Computed values

Within PBE, barium zirconium lead oxide (Ba3ZrPb2O9) (space group P-3m1) is found to have a calculated smallest direct gap of 1.179 eV.
TaW2MoS8 (space group P3m1) was studied in PBE+D3(BJ), where its volume equals 17.7 Å³/atom.
Within PBEsol, ordered Ta0.5Nb0.5C (space group P-6) (-2.4% biaxial strain in the (0001) plane, other dimensions held) is found to have a density of states within about 0.4 eV of the Fermi level of 0.503 states/eV per atom, an energy relative to the unstrained cell of 25.13 meV/atom and a mean in-plane stress, positive in tension of -14.96 GPa.
MoSeTe (space group R3m) was studied in PBE+D3(BJ), where its lattice constant a equals 3.391 Å, its lattice constant c equals 19.69 Å, its density equals 7.688 g/cm³ and its mean distance to the nearest neighbour equals 2.594 Å.